* AsCdPSn (space group R3m), uniaxial [0001] strain of -1.6%: PET-OMat-S (machine-learned potential) energy difference ΔE with respect to the unstrained lattice 1.326 meV/atom, uniaxial stress (+ tensile, − compressive) -0.946 GPa
* sulvanite-type Cu3NbS4 (space group P-43m): MACE-MPA-0 (machine-learned potential) aggregate compressional wave velocity VP 4.247 km s⁻¹, polycrystalline shear wave velocity 2.453 km s⁻¹, ΘD (elastic) 292.2 K